[DD-PBE0 on HSE06 geometries] HZO (HfZrO4) (Pc), gallium–lanthanum complex (Ga_{Hf}–La_{Zr}), polar orthorhombic phase, Hf and Zr in alternate (001) planes, charge -1, spin 1/2, about C1 symmetry, nucleus: Ga with 5 O at 1.89 to 2.10 Å, part of the defect, 2.69 Å from the atom with the most spin (remark: this charge is never the stable one): quadrupole coupling eQVzz/h of ⁶⁹Ga = 15.3 MHz, net spin on the atom (in its Voronoi cell) = -0.005 electrons
[HSE06] beta-Ga2O3 (C2/m), F on O's site next to Li on Ga's site, charge +1, spin 1, on the Ga site with 4 O at a mean 1.84 Å and the O site with 3 Ga at a mean 1.91 Å, about Cs symmetry, nucleus: Ga with 6 O at 1.93 to 2.07 Å, 2.01 Å from the atom with the most spin, mean of 2 alike (remark: the sign means little, as η is near 1): quadrupole coupling eQVzz/h of ⁶⁹Ga = 10.6 MHz, field-gradient asymmetry η = 0.95
[r²SCAN on HSE06 geometries] 4H-silicon carbide, gallium–scandium complex (Ga_{Si}–Sc_{Si}), 4H polytype, charge -1, spin 1/2, on the hexagonal site of Si and the quasi-cubic site of Si, about Cs symmetry, nucleus: Ga with 4 C at 1.98 to 2.00 Å, part of the defect, 2.0 Å from the atom with the most spin: quadrupole coupling eQVzz/h of ⁶⁹Ga = 15.7 MHz, net spin on the atom (in its Voronoi cell) = 0.003 electrons
[HSE06] wurtzite gallium nitride, indium–manganese complex (In_{Ga}–Mn_{Ga}), charge 0, spin 2, about Cs symmetry, nucleus: Ga with 4 N at 1.93 to 1.96 Å, 3.23 Å from the atom with the most spin, mean of 2 alike: quadrupole coupling eQVzz/h of ⁶⁹Ga = -6.80 MHz, field-gradient asymmetry η = 0.31, net spin on the atom (in its Voronoi cell) = 0.011 electrons, net s spin on the atom (in its PAW sphere) = 0.004 electrons, net p spin on the atom (in its PAW sphere) = 0.008 electrons, net d spin on the atom (in its PAW sphere) = 0.001 electrons
[r²SCAN on HSE06 geometries] monoclinic zirconia, gallium–niobium complex (Ga_{Zr}–Nb_{Zr}), charge -1, spin 1/2, about C1 symmetry, nucleus: Ga with 5 O at 1.93 to 2.09 Å, part of the defect, 3.15 Å from the atom with the most spin (remark: the sign means little, as η is near 1): quadrupole coupling eQVzz/h of ⁶⁹Ga = 14.9 MHz
[r²SCAN on HSE06 geometries] bixbyite In2O3 (Ia-3), Ga on In's site next to N on O's site, charge +3, spin 1, on the In site with 6 O at a mean 2.19 Å, about C1 symmetry, nucleus: Ga with 4 O at 1.89 to 1.97 Å and 1 N at 2.06 Å, part of the defect, 2.06 Å from the atom with the most spin (remark: the ground state is unsure): quadrupole coupling eQVzz/h of ⁶⁹Ga = 48.8 MHz, net spin on the atom (in its Voronoi cell) = 0.042 electrons